Calculated properties

Calculations on V2W4Mo3 [I4/mmm, No. 139] with r2SCAN yield a net magnetization of 0.00 μB per atom. Calculations on Ni6CuAl [P4/mmm, No. 123] with r2SCAN yield a net magnetization of 0.36 μB per atom. With r2SCAN, we obtain for Ca4Ag3In [Pmm2, No. 25] a net magnetization of 0.00 μB per atom. With r2SCAN+rVV10, we obtain for famatinite-type In3GaAs4 [I-42m] a net magnetization of 0.00 μB per atom. With r2SCAN, we obtain for Au2Bi3 [P63/mmc, No. 194] a net magnetization of 0.00 μB per atom. With r2SCAN+rVV10, we obtain for GaVF6 [R-3, No. 148] (remark: the magnetic order is undecided) a net magnetization of 0.25 μB per atom. Calculations on Cu2InAlTe4 [I-4, No. 82] with HSEsol yield a net magnetization of 0.00 μB per atom. Calculations on Y3Al4 [Immm, No. 71] with r2SCAN (remark: the magnetic order is undecided) yield a net magnetization of 0.14 μB per atom.